Computed values

formula; symmetry; theory; enthalpy of formation [eV per atom]
In7Zr2Se6Cl9; P-6; HSE06+D3; -1.21